DFT results

pristine Ru(0001), surface Ru atom (bonded to 9 Ru, and to N of the adsorbate; 0.1 Å above the adsorbate-free surface's top heavy atom) beside intact adsorbed NEt3, surface concentration Γ = 0.99 nm⁻² / PBEsol ΔSCF on r²SCAN+rVV10 geometries (remark: its lab check passed, but had no case like this) / Ru 3d5/2 XPS peak position on a Fermi-referenced binding-energy scale calibrated with one measured line: 279.79 eV / ΔBE(Ru 3d5/2) vs. the substrate peak: -0.20 eV
clean RuAl(110) slab, surface Ru atom (bonded to 6 Al and 4 Ru, and to 2 C of the adsorbate; 0.1 Å above the adsorbate-free surface's top heavy atom; one of 2 alike) beside intact adsorbed HfCp(NMe2)3, surface concentration Γ = 1.00 nm⁻² / PBEsol ΔSCF on r²SCAN+rVV10 geometries (remark: its lab check passed, but had no case like this; partly dissociated, with a bond stretched by over 18%; its calibration, in a metal, may not carry over; at best metastable, as a reacted form is lower) / Ru 3d5/2 XPS peak position on a Fermi-referenced binding-energy scale calibrated with one measured line: 278.91 eV